First-principles data

We ran PBEsol on r²SCAN+rVV10 geometries on a free-standing ZrO₂ slab (parent phase: non-polar orthorhombic Pbcn, orientation: (011), cation layers: 8) (hkl relative to a 5.0 Å × 5.6 Å × 5.2 Å cell, unpassivated) (remark: not checked against measurements) and found that its ΔE_bulk of the parent phase relative to the m-phase (P21/c) is 159.5 meV per cation. We ran PBEsol on r²SCAN+rVV10 geometries on a free-standing (011) film of 8 cation layers cut from polar orthorhombic (Pmn21) HfO2 (indexed on a 3.4 × 5.1 × 3.8 Å cell, bare, faces named by its polarization as cut) (remark: not checked against measurements) and found that its ΔE_bulk of the parent phase relative to the m-phase (P21/c) is 115.1 meV per cation. We ran PBEsol on r²SCAN+rVV10 geometries on a free-standing (001) film of 8 cation layers cut from polar orthorhombic (Pca21) Hf0.5Zr0.5O2 (polar axis c, Hf and Zr in alternate planes, with 2 H2O taken up on each face per 26 Å² cell, faces named by its polarization as cut) (remark: not checked against measurements) and found that its ΔE_bulk of the parent phase relative to the m-phase (P21/c) is 55.8 meV per cation.